DFT results

Crystal & Space group & System & Functional & Remark & Result \\
\hline
AlB2-type vanadium diboride & No. 191 & -1.6% equibiaxial strain in (0001) & r2SCAN & - & lowest zone-center optical phonon frequency (negative if imaginary) 493.2 cm-1 \\
La2FeIr4Si3 & P-4m2 & - & PBEsol & not the ground state & lowest zone-center optical phonon frequency (negative if imaginary) 72.17 cm-1 \\
Hg$_{2}$STe & No. 160 & - & PBEsol & - & lowest zone-center optical phonon frequency (negative if imaginary) 19.39 cm-1 \\
VCoSi & R-3m & - & HSE06 & - & lowest zone-center optical phonon frequency (negative if imaginary) 193.2 cm-1 \\
MoWVSe$_{6}$ & No. 156 & - & rVV10 & - & lowest zone-center optical phonon frequency (negative if imaginary) 18.96 cm-1 \\
MoCo3Si4 & R3 & - & GFN1-xTB (tight binding) & - & lowest zone-center optical phonon frequency (negative if imaginary) 82.27 cm-1 \\
Ir$_{6}$AgNi & No. 123 & - & HSE06 & - & lowest zone-center optical phonon frequency (negative if imaginary) 70.78 cm-1 \\
Zn$_{4}$MgS$_{3}$Se$_{2}$ & No. 119 & - & PBEsol & - & lowest zone-center optical phonon frequency (negative if imaginary) 52.04 cm-1 \\
HfNbZn6 & P4/mmm & - & PBEsol & - & lowest zone-center optical phonon frequency (negative if imaginary) 104.6 cm-1 \\
GaPtU & No. 189 & - & PBEsol & - & lowest zone-center optical phonon frequency (negative if imaginary) 65.27 cm-1 \\
PbTa$_{5}$ & No. 65 & - & PET-MAD-S 1.6 (machine-learned potential) & - & lowest zone-center optical phonon frequency (negative if imaginary) 55.39 cm-1 \\
CsSbTe$_{2}$ & No. 160 & - & PBEsol & - & lowest zone-center optical phonon frequency (negative if imaginary) 47.01 cm-1 \\
SnAuPd$_{2}$ & No. 123 & - & HSEsol & doubtful: it relaxed to a cell whose proportions differ from the given one's by over 8% & lowest zone-center optical phonon frequency (negative if imaginary) 55.95 cm-1 \\
PtMoSe$_{2}$Te$_{2}$ & No. 164 & - & rVV10 & - & lowest zone-center optical phonon frequency (negative if imaginary) 25.79 cm-1 \\
Pt$_{15}$Mn & No. 221 & - & SevenNet-l3i5 (machine-learned potential) & - & lowest zone-center optical phonon frequency (negative if imaginary) -32.91 cm-1 \\
Mo$_{3}$Al & No. 225 & - & PET-OMat-S (machine-learned potential) & - & lowest zone-center optical phonon frequency (negative if imaginary) 161.8 cm-1 \\
AgRh$_{7}$ & No. 225 & - & PBEsol & - & lowest zone-center optical phonon frequency (negative if imaginary) 97.45 cm-1 \\
layered hexagonal MoMgN$_{2}$ & - & - & PBEsol & - & lowest zone-center optical phonon frequency (negative if imaginary) 122.4 cm-1; orientationally averaged electronic relative permittivity ε$_{r}$,∞ 11.44; mean long-wavelength refractive index 3.382 \\
Bi$_{5}$Cu$_{4}$Y$_{2}$ & No. 139 & - & PET-OMAD-S (machine-learned potential) & - & lowest zone-center optical phonon frequency (negative if imaginary) -52.34 cm-1 \\
C15 ScAl2 & Fd-3m & on the lattice of UAl2 & PBEsol & - & lowest zone-center optical phonon frequency (negative if imaginary) 153.1 cm-1 \\
cadmium metagermanate & No. 167 & - & PBEsol & - & lowest zone-center optical phonon frequency (negative if imaginary) 57.70 cm-1 \\
niobium disulfide & - & ultrathin sheet, ε$_{yy}$ = +2%, other strain components zero, y in-plane and ⊥ shortest lattice vector & PET-OMat-S (machine-learned potential) & - & lowest zone-center optical phonon frequency (negative if imaginary) 173.3 cm-1 \\
PbCd$_{2}$ & No. 225 & - & PBEsol & - & lowest zone-center optical phonon frequency (negative if imaginary) 77.53 cm-1 \\
Au$_{2}$MgSiS$_{2}$Se$_{2}$ & No. 5 & - & r2SCAN & - & lowest zone-center optical phonon frequency (negative if imaginary) 40.25 cm-1 \\
Ge3H12AlN & R3m & - & rVV10 & - & lowest zone-center optical phonon frequency (negative if imaginary) -50.84 cm-1 \\
C$_{18}$H$_{18}$Br$_{2}$N$_{2}$O$_{2}$ & No. 2 & P = 2 GPa & HSE06+D3(BJ) & - & lowest zone-center optical phonon frequency (negative if imaginary) 52.12 cm-1 \\
MoZr$_{3}$CN$_{3}$ & No. 123 & - & MACE-MPA-0 (machine-learned potential) & - & lowest zone-center optical phonon frequency (negative if imaginary) 89.23 cm-1 \\
Ta$_{2}$HfSiC$_{4}$ & No. 160 & - & SevenNet-l3i5 (machine-learned potential) & - & lowest zone-center optical phonon frequency (negative if imaginary) 66.45 cm-1 \\
NiNbSi & No. 74 & - & SevenNet-0 (machine-learned potential) & - & lowest zone-center optical phonon frequency (negative if imaginary) 86.60 cm-1 \\
Au2Cu3 & R-3m & - & SevenNet-l3i5 (machine-learned potential) & - & lowest zone-center optical phonon frequency (negative if imaginary) 45.15 cm-1 \\
TiLi$_{2}$Br$_{6}$ & No. 162 & - & rev-vdW-DF2 & - & lowest zone-center optical phonon frequency (negative if imaginary) 59.95 cm-1 \\
Ag$_{5}$Ni$_{4}$ & No. 139 & - & EAM (force field) & - & lowest zone-center optical phonon frequency (negative if imaginary) 70.48 cm-1 \\